Computed values

An O atom (neighbours Ga at 1.80 Å (which has 4 O), In at 2.14 Å (6 O), In at 2.22 Å (6 O)) in amorphous In-Ga oxide (In:Ga = 1:1) (defect-free, quenched sample 4, 1 eV broadening, energy scale calibrated to ZnO's measured peak) was studied in LAK with a full core hole on r2SCAN geometries (remark: such values missed their lab check; a learned potential made the glass), where its onset of the O K-edge absorption (where the cross-section reaches 0.25 Mb) equals 531.86 eV, its centroid of the O K-edge absorption (over 528 to 548 eV) equals 538.58 eV, its peak energy of the O K-edge absorption (1st of 4 peaks) equals 533.4 eV, its peak energy of the O K-edge absorption (2nd of 4 peaks) equals 535.8 eV, its peak energy of the O K-edge absorption (3rd of 4 peaks) equals 539.8 eV and its peak energy of the O K-edge absorption (4th of 4 peaks) equals 546.3 eV.

An O atom (neighbours Ga at 1.91 Å (which has 4 O), In at 2.18 Å (5 O), In at 2.29 Å (6 O), In at 2.36 Å (6 O); 3.76 Å from the defect) at an O vacancy (charge +2; the missing O was bonded to 2 In and 2 Ga; nearest metals In at 2.2 Å, Ga at 2.4 Å, In at 2.5 Å, Ga at 2.6 Å and Ga at 3.4 Å) in a-InGaO (In:Ga = 3:1) (1 eV line broadening, absolute energy scale set by the measured peak of ZnO) was studied in r2SCAN with half a core hole (remark: such values missed their lab check; a learned potential made the glass; includes a lasting rearrangement of the glass), where its onset of the O K-edge absorption (where the cross-section reaches 0.25 Mb) equals 531.99 eV, its centroid of the O K-edge absorption (over 528 to 548 eV) equals 538.29 eV, its peak energy of the O K-edge absorption (1st of 3 peaks) equals 534.8 eV, its peak energy of the O K-edge absorption (2nd of 3 peaks) equals 536.9 eV and its peak energy of the O K-edge absorption (3rd of 3 peaks) equals 540.3 eV.

Within r2SCAN with a full core hole, an O atom (of a hydroxyl; neighbours Zn at 2.03 Å (which has 4 O), In at 2.14 Å (6 O), In at 2.44 Å (6 O); H at 0.973 Å; 0.97 Å from the defect) at interstitial H (charge +1; as a hydroxyl; nearest metals Zn at 2.4 Å, In at 2.6 Å, In at 2.6 Å, Ga at 2.9 Å and Ga at 3.0 Å) in amorphous In-Ga-Zn oxide (In:Ga:Zn = 1:2:1) (1 eV broadening, energy scale calibrated to ZnO's measured peak) (remark: such values missed their lab check; a learned potential made the glass) is found to have an onset of the O K-edge absorption (where the cross-section reaches 0.25 Mb) of 533.50 eV, a centroid of the O K-edge absorption (over 528 to 548 eV) of 539.35 eV, a peak energy of the O K-edge absorption (1st of 2 peaks) of 536.2 eV and a peak energy of the O K-edge absorption (2nd of 2 peaks) of 542.5 eV.

An O atom (neighbours Zn at 1.97 Å (which has 4 O), Zn at 2.04 Å (5 O), In at 2.11 Å (5 O), In at 2.18 Å (6 O)) in amorphous In-Ga-Zn oxide (In:Ga:Zn = 2:1:2) (defect-free, quenched sample 4, 1 eV broadening, energy scale calibrated to ZnO's measured peak) was studied in LAK with a full core hole on r2SCAN geometries (remark: such values missed their lab check; a learned potential made the glass), where its onset of the O K-edge absorption (where the cross-section reaches 0.25 Mb) equals 532.05 eV, its centroid of the O K-edge absorption (over 528 to 548 eV) equals 538.49 eV, its peak energy of the O K-edge absorption (1st of 3 peaks) equals 534.1 eV, its peak energy of the O K-edge absorption (2nd of 3 peaks) equals 538.4 eV and its peak energy of the O K-edge absorption (3rd of 3 peaks) equals 541.5 eV.